DFT results

According to r²SCAN, SrHgTi2O6 (space group Pmc21) has a theoretical direct gap E_g^dir of 2.72 eV.
According to r²SCAN+rVV10, Sr2NBr (space group No. 166) has a net magnetization of 0.00 μ_B/atom.
At the HSE06 level, HI (space group No. 36) shows a theoretical direct gap E_g^dir of 5.02 eV.
According to HSE06, RbSbO2 (space group No. 15) has a theoretical direct gap E_g^dir of 3.23 eV.
According to r²SCAN, NaAsF6 (space group No. 146) (remark: without LO-TO splitting) has a highest phonon wavenumber at q = 0 (without LO–TO splitting) of 696 cm-1.
At the r²SCAN, from the optical spectrum level, Sc3OsC4 (space group Immm) shows a Drude plasma frequency of 3.54 eV.
At the r²SCAN+rVV10 level, CsGdS4 (space group P4/nbm) shows a theoretical direct gap E_g^dir of 1.72 eV.
At the r²SCAN, from the Fermi surface level, PaUCo2 (space group No. 51) shows a mean plasma frequency of 4.28 eV.
According to PBEsol, Mg2NiGa (space group Fm-3m) has a ΔH_f of -0.10 eV/atom.
At the HSE06 level, KLaZr2O6 (space group Cm) shows a theoretical direct gap E_g^dir of 5.32 eV.
According to phonons alone in r²SCAN, at 300 K, ZrNbGe2Sb2 (space group No. 99) has a mean free path of conduction electrons at 300 K with the r2SCAN meta-GGA of 9.9 nm.
According to r²SCAN, C4H5O2N3 (space group No. 1) has a mean screening shift of the O 1s core level of 2.32 eV.